Simulation summary

| Crystal | Symmetry | Case | Functional | Work function [eV] |
|---|---|---|---|---|
| La5Pt2 | C2/c | (001) surface, 7.2 Å film | r2SCAN | 2.85 |